First-principles data

| crystal | symmetry | functional | electron effective mass [electron masses] |
|---|---|---|---|
| Al3InAs2Sb2 | Cm | DFT (r2SCAN) | 0.18 |
| RbK3Ag4Se4 | I4mm | DFT (r2SCAN) | 0.19 |
| Na2PdO3 | C2/m | SOGGA11 | 1.93 |
| RhRbS2 | P-3m1 | DFT (PBEsol) | 0.42 |
| TiMn2CdO6 | R3 | DFT (r2SCAN) | 3.55 |
| AsPTe3 | Cm | HSE06+D3(BJ) | 0.24 |
| InBiO2S | P4mm | r²SCAN+D3(BJ) | 0.35 |
| SrRbCsS2O8 | R3m | DFT (r2SCAN) | 0.48 |